Calculated properties

1. Na2ScSbS4 [Imma]: r2SCAN volume 21.3 Å^3/atom